Simulation summary

GGA-PBEsol gives tetragonal ScP2O6F (I-42d) a theoretical minimum direct energy gap of 5.22 eV.

HSE06 hybrid DFT predicts that rhombohedral KBaSCl (R3m) has a theoretical minimum direct energy gap of 3.33 eV.

HSE06 hybrid DFT predicts that triclinic CsK2As7P4 (P-1) has a theoretical minimum direct energy gap of 2.17 eV.

HSE06 hybrid DFT gives monoclinic CsAu(OH)2 (C2) a theoretical minimum direct energy gap of 4.74 eV and a theoretical band gap including spin-orbit coupling of 4.24 eV.

HSE06 hybrid DFT predicts that monoclinic Cu2MgGeSe4 (Pc) has a theoretical minimum direct energy gap of 1.36 eV.

HSE06 hybrid DFT predicts that LiAuS2 (P42/mmc) has a theoretical minimum direct energy gap of 1.95 eV and a theoretical band gap including spin-orbit coupling of 1.13 eV.

r²SCANh gives rhombohedral CaHgO2 (R-3m) a theoretical minimum direct energy gap of 4.09 eV and a mass density of 6.59 g/cm3.

HSE06 hybrid DFT gives rhombohedral magnesium cyanamide (MgCN2) (R-3m) a theoretical minimum direct energy gap of 5.87 eV, a mass density of 2.45 g/cm3 and a formation energy with respect to competing phases of -267 meV/atom.

HSE06 hybrid DFT gives tetragonal YBi2O4I (P4/mmm) a theoretical minimum direct energy gap of 2.68 eV.

r2SCAN meta-GGA predicts that orthorhombic Mo3Se2S4 (Amm2) has a theoretical minimum direct energy gap of 1.66 eV.

HSE06 hybrid DFT gives KBa3S3Cl (R3m) a theoretical minimum direct energy gap of 2.84 eV.

Measurements on CuI (F-43m) find a band gap of 2.95 eV (298 K). HSE06 hybrid DFT predicts that trigonal copper iodide (CuI) (P3m1) has a theoretical minimum direct energy gap of 2.41 eV.

HSE06 hybrid DFT predicts that hexagonal LiBaAs (P63/mmc) has a theoretical minimum direct energy gap of 1.55 eV.

HSE06 hybrid DFT gives orthorhombic AgMgVO4 (Cmcm) a theoretical minimum direct energy gap of 3.86 eV.

Experiment gives Zn2TiO4 (cubic inverse spinel, Fd-3m) an optical gap of 3.56 eV (direct Tauc plot, phase assigned within multiphase powder, diffuse reflectance Tauc plot). HSE06 hybrid DFT gives Zn2TiO4 (P4122) a theoretical minimum direct energy gap of 4.16 eV.

HSE06 hybrid DFT predicts that monoclinic LiGeSbTe3 (Cc) has a theoretical minimum direct energy gap of 0.74 eV.